CuIr$_{2}$Mo (P4/mmm) by HSE06 => C13 205.6 GPa, C33 342.2 GPa, C44 160.4 GPa, Hill-averaged Poisson ratio 0.288, polycrystalline P-wave velocity 5.256 km s⁻¹, transverse wave speed c$_{T}$ in a polycrystalline solid 2.869 km s⁻¹